Simulation summary

1. hexagonal Mo3BaAs3 in P63/m, hexagonal: r2SCAN meta-GGA average QTAIM charge of Ba 1.38 e, average QTAIM charge of Mo 0.52 e, average QTAIM charge of As -0.98 e
2. triclinic C18H28MnN6O2S2 in P-1, triclinic: r²SCAN+rVV10 average QTAIM charge of N -1.37 e, average QTAIM charge of H 0.09 e, average QTAIM charge of Mn 1.57 e, average QTAIM charge of C 0.35 e, average QTAIM charge of O -1.19 e, average QTAIM charge of S 0.14 e
3. triclinic ordered KBiSe0.5S1.5 in P1, triclinic: r²SCAN+rVV10 average QTAIM charge of K 0.81 e, average QTAIM charge of Bi 1.22 e, average QTAIM charge of Se -0.95 e, average QTAIM charge of S -1.03 e
4. tetragonal Al3Au4Mg in I4/mmm, tetragonal: r2SCAN meta-GGA average QTAIM charge of Mg 1.65 e, average QTAIM charge of Au -1.73 e, average QTAIM charge of Al 1.76 e
5. FeAuSb4 in P21/c: r2SCAN meta-GGA average QTAIM charge of Fe 0.13 e, average QTAIM charge of Au -0.68 e, average QTAIM charge of Sb 0.14 e
6. Fr2PtSe2 in Immm: r²SCAN+rVV10 average QTAIM charge of Fr 0.77 e, average QTAIM charge of Pt -0.15 e, average QTAIM charge of Se -0.69 e
7. monoclinic C7H4BClF3KO in P21/c, monoclinic: r²SCAN+rVV10 average QTAIM charge of K 0.91 e, average QTAIM charge of H 0.08 e, average QTAIM charge of B 2.37 e, average QTAIM charge of C 0.06 e, average QTAIM charge of O -1.19 e, average QTAIM charge of Cl -0.24 e
8. quaternary Heusler CoFeVSi: r2SCAN meta-GGA average QTAIM charge of V 1.07 e, average QTAIM charge of Fe -0.47 e, average QTAIM charge of Co -0.43 e, average QTAIM charge of Si -0.17 e
9. monoclinic Mn3VP4 in Pm, monoclinic: r2SCAN meta-GGA average QTAIM charge of V 1.20 e, average QTAIM charge of Mn 0.80 e, average QTAIM charge of P -0.90 e
10. tetragonal In3Hf12Mg in P4/mmm, tetragonal: r2SCAN meta-GGA average QTAIM charge of Mg 1.48 e, average QTAIM charge of Hf 0.20 e, average QTAIM charge of In -1.28 e
11. monoclinic RuPdCa2O6 in C2/m, monoclinic: r2SCAN meta-GGA average QTAIM charge of Ca 1.61 e, average QTAIM charge of Pd 1.35 e, average QTAIM charge of Ru 2.00 e, average QTAIM charge of O -1.10 e
12. C5H7N3O3 in P21/c: r²SCAN+rVV10 average QTAIM charge of C 0.32 e, average QTAIM charge of H 0.29 e, average QTAIM charge of O -0.59 e, average QTAIM charge of N -0.61 e
13. monoclinic Gd2PbSi2S8 in Cc, monoclinic: r2SCAN meta-GGA average QTAIM charge of Pb 1.18 e, average QTAIM charge of Gd 1.99 e, average QTAIM charge of Si 2.72 e, average QTAIM charge of S -1.32 e
14. trigonal SnScRbBr6 in P312, trigonal: r²SCAN+rVV10 average QTAIM charge of Rb 0.86 e, average QTAIM charge of Sc 1.93 e, average QTAIM charge of Sn 1.22 e, average QTAIM charge of Br -0.67 e
15. monoclinic V2CaK3O8 in C2/m, monoclinic: r2SCAN meta-GGA average QTAIM charge of K 0.87 e, average QTAIM charge of Ca 1.63 e, average QTAIM charge of V 2.23 e, average QTAIM charge of O -1.09 e
16. trigonal PuBaCsCl6 in P-31c, trigonal: r²SCAN+U average QTAIM charge of Cs 0.90 e, average QTAIM charge of Ba 1.63 e, average QTAIM charge of Pu 2.07 e, average QTAIM charge of Cl -0.77 e
17. monoclinic ErP5O14 in C2/c, monoclinic: r2SCAN meta-GGA average QTAIM charge of Er 2.40 e, average QTAIM charge of P 3.88 e, average QTAIM charge of O -1.56 e
18. hexagonal GaMgBa in P-62m, hexagonal: r2SCAN meta-GGA average QTAIM charge of Ba 1.07 e, average QTAIM charge of Mg 1.01 e, average QTAIM charge of Ga -2.08 e
19. tetragonal Sn4GaAu3Sr2 in P-4m2, tetragonal: r2SCAN meta-GGA average QTAIM charge of Sr 1.45 e, average QTAIM charge of Au -1.11 e, average QTAIM charge of Ga -0.08 e, average QTAIM charge of Sn 0.12 e
20. triclinic CsS3 in P-1, triclinic: r²SCAN+rVV10 average QTAIM charge of Cs 0.83 e, average QTAIM charge of S -0.28 e
21. monoclinic Sn2AuLa2 in C2/m, monoclinic: r2SCAN meta-GGA average QTAIM charge of La 1.39 e, average QTAIM charge of Au -1.23 e, average QTAIM charge of Sn -0.77 e
22. monoclinic InSbSe in Pm, monoclinic: r²SCAN+rVV10 average QTAIM charge of In 0.84 e, average QTAIM charge of Sb -0.04 e, average QTAIM charge of Se -0.79 e
23. cubic Laves phase Ir2Sc: r2SCAN meta-GGA average QTAIM charge of Sc 1.68 e, average QTAIM charge of Ir -0.84 e
24. Sc4As3Te in Cmmm: r2SCAN meta-GGA average QTAIM charge of Sc 1.65 e, average QTAIM charge of As -1.76 e, average QTAIM charge of Te -1.32 e
25. tetragonal Pd2SrS3 in P41212, tetragonal: r2SCAN meta-GGA average QTAIM charge of Sr 1.60 e, average QTAIM charge of Pd 0.31 e, average QTAIM charge of S -0.74 e
26. triclinic CrTiO8S in P1, triclinic: r2SCAN meta-GGA average QTAIM charge of Cr 2.23 e, average QTAIM charge of Ti 2.43 e, average QTAIM charge of S 4.10 e, average QTAIM charge of O -1.09 e
27. tetragonal Sn3La6N2 in I4/mmm, tetragonal: r2SCAN meta-GGA average QTAIM charge of La 1.54 e, average QTAIM charge of Sn -1.90 e, average QTAIM charge of N -1.77 e
28. trigonal IrLiTeO6 in P-31c, trigonal: r2SCAN meta-GGA average QTAIM charge of Li 0.93 e, average QTAIM charge of Ir 2.06 e, average QTAIM charge of Te 3.28 e, average QTAIM charge of O -1.04 e
29. orthorhombic MgCu2O4 in Pbcm, orthorhombic: r2SCAN meta-GGA average QTAIM charge of Cu 1.31 e, average QTAIM charge of Mg 1.78 e, average QTAIM charge of O -1.10 e
30. orthorhombic SnCdLi2Se4 in Pna21, orthorhombic: r²SCAN+rVV10 average QTAIM charge of Li 0.88 e, average QTAIM charge of Cd 0.81 e, average QTAIM charge of Sn 1.33 e, average QTAIM charge of Se -0.98 e
31. hexagonal Fe3CrZr2 in P63/mmc, hexagonal: r2SCAN meta-GGA average QTAIM charge of Zr 1.24 e, average QTAIM charge of Cr -0.16 e, average QTAIM charge of Fe -0.78 e
32. orthorhombic Ga3Ni in Pnma, orthorhombic: r2SCAN meta-GGA average QTAIM charge of Ni -0.57 e, average QTAIM charge of Ga 0.19 e